Computed values

1. ScGe/Si (110) Schottky contact: r2SCAN with HSE06 band edges n-type barrier height 0.272 eV, p-type barrier height 0.847 eV
2. Pm-3m RuAl(100) on Fm-3m SrS(100): r2SCAN+rVV10 with HSE06 band edges (remark: this method failed a lab check: a barrier's change between two metals on one substrate) n-type barrier height 0.887 eV, p-type barrier height 2.53 eV
3. PdIn/GaP (110) Schottky contact: r2SCAN with HSE06 band edges (remark: this method failed a lab check: a barrier's change between two contacts on one III–V crystal; this method failed a lab check: a barrier's change between two nitrides or other such compounds on Si or Ge) n-type barrier height 1.38 eV, p-type barrier height 0.859 eV
4. In (101) on top of CoAsS (010): r2SCAN+rVV10 with HSE06 band edges (remark: this method failed a lab check: a barrier's change between two metals on one substrate) n-type barrier height 0.935 eV, p-type barrier height 0.849 eV
5. Ti6O (0001) on top of Li3Sb (111): r2SCAN+rVV10 with HSE06 band edges (remark: this method failed a lab check: a barrier's change between two metals on one substrate) n-type barrier height 0.224 eV, p-type barrier height 0.804 eV
6. a-Al0.5Si0.5O0.39N0.91/4H-SiC: r2SCAN with hybrid band edges (remark: a learned potential made the glass; this method failed a lab check: barrier for electrons) conduction-edge offset (insulator minus the semiconductor) 1.06 eV
7. Pt (111) on top of InSe (0001) (P-6m2): r2SCAN+rVV10 with HSE06 band edges (remark: this method failed a lab check: a barrier's change between two metals on one substrate) n-type barrier height 0.145 eV, p-type barrier height 0.956 eV
8. Li/SiGe (110) Schottky contact: r2SCAN with HSE06 band edges n-type barrier height 0.419 eV, p-type barrier height 0.615 eV
9. Pnma Pd3B(010) on Pmc21 AlGaN2(100) [wurtzite (11-20)]: r2SCAN+rVV10 with HSE06 band edges (remark: this method failed a lab check: a barrier's change between two metals on one substrate) n-type barrier height 2.34 eV, p-type barrier height 2.05 eV
10. Pt2B (10-10) on top of BeS (110): r2SCAN+rVV10 with HSE06 band edges (remark: this method failed a lab check: a barrier's change between two metals on one substrate) n-type barrier height 1.61 eV, p-type barrier height 2.47 eV
11. Pt (111) on top of cubic CuI (110): r2SCAN+rVV10 with HSE06 band edges (remark: this method failed a lab check: a barrier's change between two metals on one substrate) n-type barrier height 1.68 eV, p-type barrier height 0.871 eV
12. Im-3m W(110) on Pnma YAlO3(001): r2SCAN+rVV10 with HSE06 band edges (remark: this method failed a lab check: a barrier's change between two metals on one substrate) n-type barrier height 3.10 eV, p-type barrier height 4.25 eV
13. Pm-3m LaZn(111) on P42/mnm GeO2(101): r2SCAN+rVV10 with HSE06 band edges (remark: this method failed a lab check: a barrier's change between two metals on one substrate) n-type barrier height -0.182 eV, p-type barrier height 3.93 eV
14. ScS (100) on top of Mg2Sn (110): r2SCAN+rVV10 with HSE06 band edges (remark: this method failed a lab check: a barrier's change between two metals on one substrate) n-type barrier height 0.152 eV, p-type barrier height -0.111 eV
15. In on In2AsP(110): r2SCAN with HSE06 band edges (remark: this method failed a lab check: a barrier's change between two contacts on one III–V crystal; this method failed a lab check: a barrier's change between two nitrides or other such compounds on Si or Ge) n-type barrier height 0.103 eV, p-type barrier height 0.648 eV
16. Fd-3m YNi2(111) on Fm-3m SrO(100), fit 2: r2SCAN+rVV10 with HSE06 band edges (remark: this method failed a lab check: a barrier's change between two metals on one substrate) n-type barrier height 0.764 eV, p-type barrier height 4.01 eV